Task: estimate the DD-PBE0 on HSE06 geometries result for a Cl(C)-Ti(Si) pair in 4H-CSi (P6₃mc) (4H polytype, charge -1, spin 1, on the quasi-cubic site of C and the quasi-cubic site of Si, about Cs symmetry, nucleus: Si with 4 C at 1.81 to 1.91 Å, 3.17 Å from the atom with the most spin, mean of 2 alike) (remark: the isotropic part lacks core polarization).
Answer: ²⁹Si isotropic hf coupling (Axx + Ayy + Azz)/3 -8.13 MHz and anisotropic part b of the silicon-29 hyperfine interaction (where A∥ = a + 2b) -0.53 MHz

Q: What does PBEsol on HSE06 geometries give for Zn on Si's site next to interstitial Cr in diamond cubic Si (Fd-3m) (charge -1, spin 5/2, about C3v symmetry, nucleus: Si with 4 Si at 2.36 to 2.41 Å and 1 Cr at 2.77 Å, 2.77 Å from the atom with the most spin, mean of 3 alike) (remark: the isotropic part lacks core polarization)?
A: The ²⁹Si isotropic hf coupling (Axx + Ayy + Azz)/3 is 1.95 MHz and the anisotropic part b of the silicon-29 hyperfine interaction (where A∥ = a + 2b) is -1.37 MHz.